First-principles data

r2SCAN+rVV10 run on trigonal SnSe2(0001) covered by rhombohedral NaHoS2(0001) finished: work of interfacial separation = 0.412 J/m^2, minimum atom–atom distance between film and substrate = 3.11 Å, interface dipole barrier = -2.30 eV
r2SCAN+rVV10 run on rhombohedral InSe(0001) covered by cubic ZrO2(111) finished: work of interfacial separation = 0.261 J/m^2, minimum atom–atom distance between film and substrate = 3.23 Å, interface dipole barrier = 0.00739 eV
r2SCAN+rVV10 run on NiAl(110) on MoC(10−10) (tungsten carbide structure) finished: work of separation (WoS) = 3.98 J/m^2, metal–substrate work of adhesion Wa (not exceeding 2σ_metal) = 3.98 J/m^2, wetting angle = 6.70 °, interfacial spacing d = 1.58 Å
r2SCAN+rVV10 run on tetragonal Cu2HgSiTe4(001) covered by cubic PbS(100) finished: work of interfacial separation = 0.552 J/m^2, minimum atom–atom distance between film and substrate = 2.26 Å, interface dipole barrier = -0.617 eV
r2SCAN+rVV10 run on L12 Ni3Si(111) covered by hexagonal Mg(0001) finished: work of interfacial separation = 2.68 J/m^2, minimum atom–atom distance between film and substrate = 2.44 Å, Φ(Mg) − Φ(Ni3Si) = -1.29 eV
r2SCAN+rVV10 run on tetragonal WO3(001) covered by tetragonal Ba4As2O(001) finished: work of interfacial separation = 1.24 J/m^2, minimum atom–atom distance between film and substrate = 2.71 Å, interface dipole barrier = -2.74 eV
r2SCAN+rVV10 run on tetragonal Ba2OTe(001) covered by triclinic HfZrO4(001) [baddeleyite (001)] finished: work of interfacial separation = 0.854 J/m^2, minimum atom–atom distance between film and substrate = 2.72 Å, interface dipole barrier = 1.25 eV
r2SCAN+rVV10 run on orthorhombic AlInN2(110) [wurtzite (10-10)] covered by hexagonal Zn(0001) (remark: this method failed a lab check: work of separation) finished: work of interfacial separation = 1.49 J/m^2
r2SCAN+rVV10 run on cubic BeSe(111)B covered by cubic HfO2(111), lattice match 3 finished: work of interfacial separation = 1.48 J/m^2, minimum atom–atom distance between film and substrate = 1.47 Å, interface dipole barrier = -0.278 eV
r2SCAN+rVV10 run on Im-3m W(100) on R-3m Ba3V2O8(01-12) (remark: this method failed a lab check: work of separation) finished: work of interfacial separation = 1.60 J/m^2
r2SCAN+rVV10 run on orthorhombic WP2(010) covered by tetragonal TaRu(101) finished: work of interfacial separation = 2.96 J/m^2, minimum atom–atom distance between film and substrate = 2.28 Å, Φ(TaRu) − Φ(WP2) = -0.325 eV
r2SCAN+rVV10 run on rhombohedral KYS2(10-14) covered by hexagonal WC(10-10), lattice match 2 (remark: this method failed a lab check: work of separation) finished: work of interfacial separation = 0.957 J/m^2
r2SCAN+rVV10 run on tetragonal SnO2(100) covered by orthorhombic perovskite NdScO3(100), lattice match 2 finished: work of interfacial separation = 2.30 J/m^2, minimum atom–atom distance between film and substrate = 2.01 Å, interface dipole barrier = -1.48 eV
r2SCAN+rVV10 run on hexagonal WC(10-10) covered by cubic VN(100), lattice match 2 finished: work of interfacial separation = 2.64 J/m^2, minimum atom–atom distance between film and substrate = 1.97 Å, Φ(VN) − Φ(WC) = -1.69 eV
r2SCAN+rVV10 run on orthorhombic Sr3As4(110) covered by cubic BaZrO3(100) finished: work of interfacial separation = 0.957 J/m^2, minimum atom–atom distance between film and substrate = 2.54 Å, interface dipole barrier = -0.647 eV
r2SCAN+rVV10 run on orthorhombic CaCl2(010) covered by face-centered cubic Pb(110) (remark: this method failed a lab check: work of separation) finished: work of interfacial separation = 0.198 J/m^2